With DFT (PBE), we obtain for NbAlO4 in Cmmm, No. 65 (uniaxial strain ∥ [001]: +1%) an E_strained − E_unstrained of 1.225 meV atom⁻¹ and a uniaxial stress (tension positive) of 3.790 GPa.